ZnCl2(100) (δ polymorph), reaction Zn(acac)2* → Zn vacancy + Zn(acac)2(g) at a top Zn atom (originally bonded to 4 Cl), surface unit cell of 1.82 nm²
functional: rev-vdW-DF2//r2SCAN+rVV10
remark: not checked against measurements
desorption energy of the volatile etch product: 1.50 eV

non-crystalline HfO2 with 6.7 F atoms per square nanometre, reaction HfBr* + 3 F* → Hf vacancy + HfF3Br(g) at a top Hf atom (originally bonded to 5 F and 1 O), surface unit cell of 1.19 nm²
functional: rev-vdW-DF2//r2SCAN+rVV10
remark: not checked against measurements; one patch of a glass that a learned potential made; the surface is metastable, as it has a lower form
desorption energy of the volatile etch product: 3.43 eV

fluorinated monoclinic HfO2(-111), with 18.3 F per nm², reaction Hf(PMe3)2* + 4 F* → Hf vacancy + HfF4(PMe3)2(g) at a top Hf atom (originally bonded to already come out onto the surface, 6.3 Å from its site, and has 6 F), in a rebuilt form of the surface, 1.31 nm² cell
functional: r2SCAN+rVV10
remark: not checked against measurements; a state may be metastable; the surface has many rebuilt forms, and lower ones may exist; the surface is metastable, as it has a lower form
desorption energy of the volatile etch product: 4.31 eV

InF3(01-12), reaction In(Me2amd)3* → In vacancy + In(Me2amd)3(g) (Me2amd = N,N'-dimethylacetamidinate) at a top In atom (originally bonded to 6 F), surface unit cell of 1.17 nm²
functional: r2SCAN+rVV10
remark: not checked against measurements; a state may be metastable; crowded by its periodic images
desorption energy of the volatile etch product: 3.83 eV

surface-fluorinated wurtzite ZnO(10-10), θ(F) = 11.9 nm⁻², reaction Zn* + 2 F* → Zn vacancy + ZnF2(g) at a top Zn atom (originally bonded to 4 F and 1 O), surface unit cell of 1.34 nm²
functional: ωB97M-V//r2SCAN+rVV10
remark: not checked against measurements; the surface is metastable, as it has a lower form
desorption energy of the volatile etch product: 2.68 eV

β-ZrF4(100) with one added ZrF4 unit, reaction Zr(acac)* + 3 F* → ZrF3(acac)(g) at the added Zr atom (originally bonded to 6 F), 1.54 nm² cell
functional: HSE06-D3(BJ)//r2SCAN+rVV10
remark: not checked against measurements
desorption energy of the volatile etch product: 2.30 eV

amorphous-phase HfOF2, reaction Hf(CH3)2* + 2 F* → Hf vacancy + HfF2(CH3)2(g) at a top Hf atom (originally bonded to 6 F), surface unit cell of 1.39 nm²
functional: ωB97M-V//r2SCAN+rVV10
remark: not checked against measurements; one site of one small amorphous model
desorption energy of the volatile etch product: 2.80 eV

CoCl2(10-14), reaction Co(PEt3)2* + 2 Cl* → Co vacancy + CoCl2(PEt3)2(g) at a top Co atom (originally bonded to 5 Cl), surface unit cell of 1.49 nm²
functional: HSE06-D3(BJ)//r2SCAN+rVV10
remark: not checked against measurements; another spin state is close in energy; crowded by its periodic images
desorption energy of the volatile etch product: 2.21 eV

amorphous-phase HfF4, reaction Hf(py)2* + 4 F* → Hf vacancy + HfF4(py)2(g) (py = pyridine) at a top Hf atom (originally bonded to 6 F), surface unit cell of 1.39 nm²
functional: rev-vdW-DF2//r2SCAN+rVV10
remark: not checked against measurements; a state may be metastable; one site of one small amorphous model
desorption energy of the volatile etch product: 2.68 eV

β-ZrF4(100) with one added ZrF4 unit, reaction Zr(NH3)2* + 4 F* → ZrF4(NH3)2(g) at the added Zr atom (originally bonded to 6 F), surface unit cell of 1.54 nm²
functional: ωB97M-V//r2SCAN+rVV10
remark: not checked against measurements
desorption energy of the volatile etch product: 3.23 eV

GaF3(01-12) with one added GaF3 unit, reaction Ga* + 3 F* → GaF3(g) at the added Ga atom (originally bonded to 6 F), 2.01 nm² cell
functional: HSE06-D3(BJ)//r2SCAN+rVV10
remark: not checked against measurements
desorption energy of the volatile etch product: 2.49 eV

fluorinated α-Al2O3(0001), with 10.2 F per nm², reaction AlI3* → Al vacancy + AlI3(g) at a top Al atom (originally bonded to 3 F and 3 O), in a rebuilt form of the surface, 1.37 nm² cell
functional: HSE06-D3(BJ)//r2SCAN+rVV10
remark: not checked against measurements; a state may be metastable; the starting site has a lower form; the surface has many rebuilt forms, and lower ones may exist
desorption energy of the volatile etch product: 3.86 eV

fluorinated β-Ga2O3 (010) surface with an F coverage of 11.6 nm⁻², reaction Ga(THF)* + 3 F* → Ga vacancy + GaF3(THF)(g) at a top Ga atom (originally bonded to 3 F and 2 O), surface unit cell of 1.37 nm²
functional: r2SCAN+rVV10
remark: not checked against measurements; the surface is metastable, as it has a lower form
desorption energy of the volatile etch product: 5.32 eV

α-AlF3(01-12) at its fivefold site, reaction Al(CH3)* + 2 F* → Al vacancy + AlF2(CH3)(g) at a top Al atom (originally bonded to 5 F), 1.92 nm² cell
functional: HSE06-D3(BJ)//r2SCAN+rVV10
remark: not checked against measurements; a state may be metastable
desorption energy of the volatile etch product: 4.10 eV

LaF3(0001), reaction La(OiPr)* + 2 F* → La vacancy + LaF2(OiPr)(g) at a top La atom (originally bonded to 9 F), 1.33 nm² cell
functional: r2SCAN+rVV10
remark: not checked against measurements
desorption energy of the volatile etch product: 6.58 eV

bare bixbyite In2O3(111) surface, reaction In(OCH3)3* + 3 H* (on O) → In vacancy holding 3 H + In(OCH3)3(g) at a top In atom (originally bonded to 5 O), surface unit cell of 1.78 nm²
functional: r2SCAN+rVV10
remark: not checked against measurements; a state may be metastable
desorption energy of the volatile etch product: 5.14 eV